Relaxed structures from a DFT study of the aqueous equilibrium [Ir(H2O)6]³⁺ + C3H3N2⁻ ⇌ [Ir(C3H4N2)(OH)(H2O)4]²⁺ + H2O; ligand, in any protonation state: imidazole

They can include metastable forms and fragments. Learned potentials proposed many of the starting structures.

A dissolved species (3 C, 13 H, 1 Ir, 2 N and 5 O atoms, charge +2, singlet), relaxed in B3LYP-D4 in a continuum of water:
24
pbc="F F F"
Ir -0.891 -0.167 -0.364
C 3.088 0.092 0.914
C 2.109 -0.372 0.075
N 0.898 0.155 0.493
C 1.136 0.918 1.56
N 2.452 0.895 1.833
H 4.161 -0.078 0.935
H 2.182 -1.032 -0.784
H 0.395 1.475 2.127
O -1.332 1.844 -0.176
O -0.438 -2.179 -0.542
O -1.801 -0.448 1.392
O -2.762 -0.559 -1.27
O -0.087 0.168 -2.313
H -0.426 -2.629 0.323
H 0.376 -0.606 -2.68
H -1.164 -0.782 2.042
H -1.778 2.005 0.677
H -3.038 0.106 -1.926
H -3.486 -0.607 -0.62
H 0.553 0.9 -2.359
H 2.898 1.396 2.601
H -1.099 -2.658 -1.076
H -1.947 2.163 -0.862

A dissolved species (3 C, 13 H, 1 Ir, 2 N and 5 O atoms, charge +2, singlet), relaxed in B3LYP-D4 in a continuum of water:
24
pbc="F F F"
Ir 0.483 -0.555 0.652
C -1.976 0.917 -2.406
C -1.457 -0.103 -1.652
N -0.591 0.447 -0.721
C -0.584 1.768 -0.907
N -1.414 2.074 -1.919
H -2.683 0.917 -3.231
H -1.637 -1.172 -1.707
H -0.005 2.491 -0.34
O 1.616 -1.649 2.063
O 0.033 0.9 2.053
O -1.08 -1.662 1.222
O 2.254 0.515 0.134
O 0.915 -2.002 -0.763
H 2.275 -1.119 2.546
H 2.245 1.443 0.43
H -0.887 0.82 2.368
H -1.903 -1.193 1.017
H 0.193 -2.659 -0.798
H -1.59 3.017 -2.263
H 0.589 0.836 2.851
H 2.424 0.551 -0.823
H 1.72 -2.507 -0.549
H 1.063 -2.075 2.742

A dissolved species (3 C, 13 H, 1 Ir, 2 N and 5 O atoms, charge +2, singlet), relaxed in B3LYP-D4 in a continuum of water:
24
pbc="F F F"
Ir -0.238 0.779 0.446
C 0.695 -2.369 -2.153
C 0.545 -1.039 -1.861
N 0.142 -0.931 -0.54
C 0.049 -2.165 -0.043
N 0.378 -3.05 -1
H 0.994 -2.878 -3.065
H 0.693 -0.166 -2.489
H -0.242 -2.427 0.971
O 0.758 0.037 2.1
O 1.559 1.623 -0.342
O -1.931 0.074 1.237
O -1.252 1.486 -1.215
O -0.66 2.598 1.443
H 0.389 -4.062 -0.879
H 0.128 -0.424 2.687
H 1.167 0.734 2.646
H 2.361 1.119 -0.119
H 1.727 2.53 -0.032
H -2.311 -0.598 0.651
H -1.199 2.455 -1.305
H -2.204 1.278 -1.164
H -1.529 2.572 1.882
H -0.019 2.823 2.142

A dissolved species (3 C, 13 H, 1 Ir, 2 N and 5 O atoms, charge +2, singlet), relaxed in B3LYP-D4 in a continuum of water:
24
pbc="F F F"
Ir 0.039 0.711 -0.597
C -0.055 -1.944 2.644
C 0.269 -0.744 2.067
N -0.157 -0.77 0.749
C -0.726 -1.956 0.533
N -0.676 -2.682 1.663
H 0.099 -2.327 3.649
H 0.768 0.122 2.493
H -1.163 -2.296 -0.402
O 0.759 -0.708 -2.022
O 0.198 2.267 -2.021
O 1.958 1.064 0.092
O -0.626 2.102 0.673
O -1.889 0.348 -1.254
H 0.872 -0.337 -2.914
H -1.16 1.684 1.365
H 1.933 1.681 0.848
H -2.011 0.551 -2.199
H -0.12 3.115 -1.66
H -1.042 -3.627 1.766
H -2.531 0.911 -0.779
H 2.531 1.485 -0.574
H 1.623 -1.09 -1.787
H 1.105 2.438 -2.332

A dissolved species with 12 outer waters (3 C, 37 H, 1 Ir, 2 N and 17 O atoms, charge +2, singlet), relaxed in B3LYP-D4 in a continuum of water:
60
pbc="F F F"
Ir -0.408 -0.512 -0.1
C -2.366 0.096 -3.75
C -1.865 -0.71 -2.759
N -1.306 0.103 -1.788
C -1.466 1.367 -2.184
N -2.103 1.39 -3.367
H -2.879 -0.141 -4.677
H -1.863 -1.791 -2.673
H -1.128 2.247 -1.644
O 0.537 -1.199 1.675
O -1.429 0.944 0.946
O -1.914 -1.837 0.283
O 1.197 0.806 -0.42
O 0.583 -1.939 -1.23
H 1.079 -0.478 2.091
H 0.933 1.771 -0.407
H -2.046 0.602 1.663
H -2.762 -1.457 0.007
H 0.08 -2.799 -1.231
H -2.351 2.247 -3.895
H -0.827 1.574 1.436
H 1.606 0.631 -1.322
H 1.538 -2.149 -0.971
H -0.142 -1.518 2.329
O 0.062 2.613 2.413
H -0.461 2.56 3.245
H 0.872 2.076 2.556
O -1.148 -3.963 -1.064
H -1.586 -3.258 -0.502
H -0.914 -4.677 -0.451
O -1.602 2.196 4.603
H -2.154 2.935 4.906
H -1.174 1.859 5.406
O -2.928 0.271 3.017
H -2.513 0.883 3.662
H -2.559 -0.618 3.213
O 4.667 -0.575 -1.791
H 5.398 -0.853 -2.365
H 5.047 0.105 -1.211
O 2.165 0.849 2.202
H 3.071 0.742 2.53
H 2.224 0.907 1.226
O -2.804 3.693 -4.854
H -2.041 4.185 -5.198
H -3.309 4.35 -4.349
O 0.502 3.377 -0.215
H 1.245 3.988 -0.333
H 0.319 3.374 0.748
O 3.046 -2.59 -0.707
H 3.127 -2.693 0.271
H 3.681 -1.894 -0.979
O 2.177 0.161 -2.769
H 3.096 -0.111 -2.539
H 1.683 -0.672 -2.849
O -1.653 -2.154 2.863
H -1.894 -2.169 1.885
H -1.732 -3.062 3.191
O 2.822 -2.87 2.018
H 2.62 -3.787 2.256
H 1.952 -2.423 1.956
